DFT results

Compound & Symmetry & System & Method & Remark & Result & experiment \\
\hline
ordered CdSe₀.₂Te₀.₈ & I4/mmm & pressurized to 4 GPa & LDA & - & density of states within about 0.2 eV of the Fermi level 0.411 states/eV per atom & - \\
TeSe₅ & C2 & (001) plane strained biaxially by +1.2% & PBE+D3(BJ) & - & lattice constant a 14.31 Å; lattice constant b 8.277 Å; lattice constant c 5.241 Å; density 5.589 g/cm³; mean distance to the nearest neighbour 2.483 Å; shortest distance from Te to its first shell of neighbours 2.615 Å & - \\
Mg₂AsCl & R3m & - & PBEsol & doubtful & shear modulus (Hill average) 7.37 GPa; Young's modulus (Hill average) 20.39 GPa; elastic constant C11 64.69 GPa; elastic constant C12 45.73 GPa; elastic constant C13 18.03 GPa; elastic constant C33 24.51 GPa & - \\
fcc platinum & - & - & vdW-DF2 & - & density of states within about 0.2 eV of the Fermi level 2.183 states/eV per atom; mean Fermi velocity 3.421 10⁵ m/s; shear modulus (Hill average) 27.21 GPa; Young's modulus (Hill average) 76.99 GPa; elastic constant C11 172.0 GPa; elastic constant C12 139.9 GPa & shear modulus 62 GPa, Young's modulus 170 GPa (fcc), C11 347 GPa (cubic, single crystal, 298 K), C12 251 GPa (fcc) \\